DFT results

1. C₂Hf₃N (No. 164), isolated Ni solute atom: r²SCAN heat of solution of Ni 1.38 eV, heat of solution of Ni at saturation 2.20 eV, change of volume by one atom of Ni 9.0 Å³
2. Ta4AlC3 (P63/mmc), dilute Ni solute: r²SCAN heat of solution of Ni 0.14 eV, heat of solution of Ni at saturation 1.50 eV, change of volume by one atom of Ni -3.1 Å³